With r2SCAN+rVV10, we obtain for Pb₂CdI₆ in P3̄1m (calculated at 300 K) a lattice contribution to the thermal conductivity of 0.64 W/m-K, an isotopically pure κph of 0.64 W/m-K, a phonon thermal conductivity for a grain size of 100 nm of 0.51 W/m-K, a lattice contribution to the thermal diffusivity of 0.64 mm²/s, an isochoric heat capacity Cv of 1.01 MJ/(m³ K) and a mode-heat-capacity-weighted average anharmonic linewidth as a percentage of frequency of 7.5.
Calculations on gallium selenate in R3̄ (calculated at 300 K) with r²SCAN yield a lattice contribution to the thermal conductivity of 1.5 W/m-K, an isotopically pure κph of 1.5 W/m-K, a phonon thermal conductivity for a grain size of 100 nm of 1.3 W/m-K, a lattice contribution to the thermal diffusivity of 0.70 mm²/s, an isochoric heat capacity Cv of 2.18 MJ/(m³ K) and a mode-heat-capacity-weighted average anharmonic linewidth as a percentage of frequency of 3.9.
Calculations on LiGdP4O12 in C2/c (at 600 K) with r²SCAN yield a lattice thermal conductivity along the a axis of 1.8 W/m-K, a lattice thermal conductivity κl in the b direction of 1.7 W/m-K and a LTC along the c-axis of 1.6 W/m-K.
With r2SCAN+U, we obtain for NaFeGe₂O₆ pyroxene (calculated at 300 K) a lattice contribution to the thermal conductivity of 3.5 W/m-K, an isotopically pure κph of 3.5 W/m-K, a phonon thermal conductivity for a grain size of 100 nm of 2.8 W/m-K, a lattice contribution to the thermal diffusivity of 1.3 mm²/s, an isochoric heat capacity Cv of 2.62 MJ/(m³ K) and a mode-heat-capacity-weighted average anharmonic linewidth as a percentage of frequency of 3.0.